Calculated properties

At the r2SCAN+rVV10 level, SiTeS (P21/c) shows a closest Si–S contact distance of 2.15 Å and a closest Si–Te contact distance of 2.50 Å.
According to r2SCAN+rVV10, AgMg₂GaSe₄ (I-42m) has a closest Ga–Se contact distance of 2.41 Å, a closest Mg–Se contact distance of 2.56 Å and a closest Ag–Se contact distance of 2.66 Å.
At the r2SCAN+U level, FeAlF₆ (R-3) shows a closest Al–F contact distance of 1.81 Å and a closest Fe–F contact distance of 1.94 Å.
At the r2SCAN+U level, Hg2Ni2OF6 (Fd-3m) shows a closest Ni–F contact distance of 1.99 Å and a closest Hg–O contact distance of 2.24 Å.